{"formula": "Cd3InCr8AsS15(010) slab", "sg": "Pm, no. 6", "xc": "r2SCAN", "surface energy γ [J/m^2]": 0.93}
{"formula": "TiFeAl", "sg": "Imma, no. 74", "xc": "r2SCAN", "shear modulus μ [GPa]": 92, "Young's modulus of elasticity [GPa]": 223}